Within r²SCAN+rVV10, the band of the rock of GeH2 bonded to Ge (mixed with the wag of H bonded to Ge and Si; rock of GeH2 bonded to two Ge; one mode per cell) at the reacting site after the step Ge2H6(g) → Ge2H5* + H* (at the two atoms of one dimer (bare Si and bare Ge)) on clean Si(001)-2×1 (2.4 nm² cell) (remark: the product may have lower forms) is found to have a share of the assigned vibration in the band of 32 %.

Within HSE06-D3(BJ)//r²SCAN+rVV10, the etch step (*N)Si(OH)3 + H2O(g) + H2O(g) → *NH + H2O(g) + Si(OH)4(g) (H2O breaking the last Si-N back bond, with a second H2O as the proton's relay; once the site has reacted with 2 H2O) on amorphous Si₃N₄ surface terminated with 4.3 NH₂ and 4.3 NH per nm² (Si site, reactant r(Si-O) = 1.63, 1.64, 1.64 Å and r(Si-N) = 1.71 Å, rupture of the 1.71 Å bond, A_cell = 1.16 nm²) (remark: one patch of a glass that a learned potential made; one site of one small amorphous model; the surface is metastable, as it has a lower form) is found to have a calculated Eg of the thin slab before reaction, surface states included of 4.67 eV, a vacuum-aligned HOMO level of the starting slab of -5.70 eV, an E_LUMO (slab, before reaction, vs. vacuum) of -1.03 eV and a calculated E_gap (thin slab, incl. surface states, TS) of 4.86 eV.

Ti interstitial at the perfect screw dislocation in germanium (Ge) in Fd-3m (Burgers vector 1/2⟨110⟩, line along ⟨110⟩, core structure: glide set, reconstructed with a double period, one defect per 16.1 Å of line) was studied in HSE06 on r²SCAN geometries (remark: the same calculation in r2SCAN missed its lab check in Si; the core shifts or is rebuilt, so it depends on the defects' spacing; an electronic state is unsure), where its defect–dislocation binding energy (>0 attractive), Fermi level 48% up the band gap, core charge -1, bulk charge +1 equals 1.07 eV.

An isolated [100] nanowire with a diameter of 0.63 nm, made of diplatinum silicide (Pt₂Si) in I4/mmm (8 atoms/cell, cell formula Pt₅Si₃) was studied in PBEsol on rescaled r²SCAN geometries (remark: not checked against measurements; partly reconstructed from the ideal cut), where its energy per atom relative to the bulk crystal at 0 K (excess atoms referenced to diamond-structure Si) equals 1.098 eV/atom and its surface energy per nominal area at 0 K (excess atoms referenced to diamond-cubic Si) equals 1.81 J/m².

Within rev-vdW-DF2, CHCO adsorbed on RuAl(110) exposing both Al and Ru atoms is found to have a net Bader charge of the adsorbate of -1.53 e, a ΔΦ_ads at an area of 1.01 nm² per adsorbate of 0.07 eV and a maximum harmonic vibrational wavenumber of the adsorbate of 3026 cm^-1.

CH₃OH* dissociation into CH₃* and OH* on Mo(110) with 1.7 preadsorbed C₆H₆ per nm² (supercell area of 1.75 nm²) was studied in r²SCAN+rVV10//rev-vdW-DF2 (remark: the same calculation in rev-vdW-DF2 missed its lab check on clean surfaces' barriers; the program warned about an electronic state), where its barrier height from the adsorbed reactant to the transition state equals 0.96 eV and its reverse Ea relative to isolated adsorbed products equals 3.03 eV.

the elementary step AlI₃* → AlI₂* + I* on the Al/Ni-terminated NiAl(110) surface precovered by 1.2 iPr-amd nm⁻² (1.64 nm² cell, iPr-amd: N,N'-diisopropylacetamidinate) was studied in harmonic transition-state theory on optB88-vdW//rev-vdW-DF2 (remark: the same calculation in rev-vdW-DF2 missed its lab check on clean surfaces' barriers; no saddle was found on the path; may be too fast, as any rise to the separated fragments isn't counted), where its log₁₀ of the reaction probability per gas-surface collision at 300 °C, without blocking by the layer equals 0.0.

the gas-phase WH(CH₃)₅···BH₃ adduct formed prior to ligand exchange to WH₂(CH₃)₄ and BH₂CH₃ (singlet state) was studied in ωB97X-D3(BJ), where its r(W–C) of the scissile bond equals 2.18 Å, its W-C Mayer bond order (bond broken by the reaction) equals 1.10, its r(B–H) of the scissile bond equals 1.30 Å, its B-H Mayer bond order (bond broken by the reaction) equals 0.51, its W-H internuclear distance for the bond formed in going from reactants to products equals 1.91 Å and its Mayer bond order for the tungsten–hydrogen bond established in the course of the reaction equals 0.40.

Within G0W0@ωB97X-D3(BJ)//ωB97X-D3(BJ), gaseous Ni(EtCp)H (name: (ethylcyclopentadienyl)hydridonickel) (remark: not checked against measurements) is found to have an EB of occupied level 13 (numbered from the HOMO, degenerate levels grouped) of 12.0 eV, an EB of occupied level 14 (numbered from the HOMO, degenerate levels grouped) of 12.3 eV, an EB of occupied level 15 (numbered from the HOMO, degenerate levels grouped) of 12.4 eV, an EB of occupied level 16 (numbered from the HOMO, degenerate levels grouped) of 12.4 eV, an EB of occupied level 17 (numbered from the HOMO, degenerate levels grouped) of 12.6 eV and an EB of occupied level 18 (numbered from the HOMO, degenerate levels grouped) of 12.8 eV.

Within GGA-PBEsol, Hf₀.₂₅Zr₀.₇₅O₂ with the monoclinic P21/c structure, La acceptors on 6.25% of the cation sublattice, O-site vacancies (1.56%) providing charge compensation (zero stress, one Zr₂₃Hf₇La₂O₆₃ special quasirandom structure (SQS)) (remark: not checked against measurements) is found to have a total energy relative to the ferroelectric orthorhombic phase (Pca21) of -28.7 meV per formula unit.

The Sc_Hf–Y_Hf center in monoclinic hafnium dioxide (charge -1, spin 1/2, about C1 symmetry, nucleus: Sc with 7 O at 2.06 to 2.26 Å, part of the defect, 2.15 Å from the atom with the most spin) was studied in HSE (remark: transition-metal guests' couplings missed their lab check; this charge is never the stable one), where its isotropic ⁴⁵Sc hyperfine coupling constant A_iso equals -13.0 MHz and its anisotropic hyperfine constant b of ⁴⁵Sc (A∥ = a + 2b) equals 0.42 MHz.

Within PBEsol on HSE06 geometries, the point defect Pt_Mg in magnesia (MgO) (charge +1, spin 1/2, about D4h symmetry, nucleus: Pt with 6 O at 2.06 to 2.26 Å, part of the defect and with the most spin) is found to have a spin-up minus spin-down electron count in the atom's Voronoi cell of 0.559 electrons.

Within DD-PBE0 on r²SCAN geometries, Si-rich a-SiN:H (13% H) containing one added La atom (midgap Fermi level) (remark: not checked against measurements; the glass is a bond-switching model) is found to have a ground-state charge state of 1 e.

Within ωB97M-V//ωB97X-D3(BJ), the gas-phase dissociative electron attachment e⁻ + MnEt(CO)5 → MnEt(CO)4⁻ (rearranged) + CO (remark: not checked against measurements) is found to have a thermodynamic threshold energy at 0 K of -0.41 eV.

the gas-phase dissociative ionization e⁻ + InMe2(nBu) → InMe2 + nBu⁺ (rearranged) + 2 e⁻ was studied in CCSD(T)//ωB97X-D3(BJ) (remark: not checked against measurements), where its thermodynamic threshold energy at 0 K equals 9.74 eV.

cyclo[CCHCHCHCH] adsorbed on Si-terminated PtSi(011) (axes b < a < c) precovered with 15.8 Si per nm² (supercell area of 1.58 nm²) was studied in optB88-vdW//rev-vdW-DF2 (remark: the same calculation in rev-vdW-DF2 missed its lab check on clean surfaces; the surface itself rearranges; the search may have missed a lower arrangement of the layer), where its formation energy ΔEf with respect to gaseous CH₄ and H₂ equals 4.99 eV and its change in E_ads with respect to the pristine surface (positive = less strongly bound) equals -0.30 eV.